melt-quenched amorphous InGaZnO4 (quench rate 3 K/ps), O atom (bonded to 3 In and 1 Ga at 1.84 to 2.55 Å), defect-free, quenched sample 7 by LAK on r²SCAN geometries (remark: such values missed their lab check; a learned potential made the glass) -> oxygen-17 quadrupolar coupling C_Q 3.30 MHz